Within PET-MAD-S 1.6 (machine-learned potential), rhombohedral CuBiTe2 [R3m] (at 2 gigapascals) is found to have an average volume per atom of 31.5 Å^3/atom.
Fe2CuSb [I-42m] was studied in DFT-PBE, where its average volume per atom equals 15.1 Å^3/atom.
trigonal BeZnO2 [P3m1] (-1.5% equibiaxial strain in (0001)) was studied in DFT-PBE, where its average volume per atom equals 9.4 Å^3/atom.
Within DFT-PBEsol, tetragonal ordered Ba0.5Ca0.5TiO3 [P4/mmm] (uniaxial [110] strain of -1%) is found to have an average volume per atom of 11.9 Å^3/atom.